First-principles data

PET-OMAD-S (machine-learned potential) gives the (010) surface of η-AuSn4 (Ccce) (11.8 Å film) a surface formation energy of 0.41 J/m².

DFT-r2SCAN gives the (110) surface of IrCoGe2 (P4/mmm) (6.2 Å film) (remark: doubtful: it includes the strain energy of another functional's geometry) a surface formation energy of 0.68 J/m².

DFT-PBEsol gives a (001)-oriented LiAlSi₂O₆ surface (#15) (9.8 Å slab) a surface formation energy of 1.47 J/m².

DFT-r2SCAN gives the (100) surface of BaCu2HfSe4 (I222) (12.6 Å film) a surface formation energy of 0.44 J/m².

HISS gives a (001)-oriented ZrSnO₄ surface (#15) (3.8 Å slab) (remark: doubtful: it includes the strain energy of another functional's geometry) a surface formation energy of 1.07 J/m².

DFT-PBEsol predicts that a (11-20)-oriented Fe₇Co surface (#187) (3.6 Å slab) (remark: doubtful: the cells may differ in a second way, such as a distortion that only some of them made, so their differences needn't come from the stated change) has a surface formation energy of 3.02 J/m².

DFT-r2SCAN gives the (010) surface of Zr5In (Cmmm) (6.8 Å film) a surface formation energy of 1.82 J/m².

DFT-HSE06 predicts that the (11-20) surface of Al4PAs3 (P3m1) (6.0 Å film) has a surface formation energy of 0.82 J/m².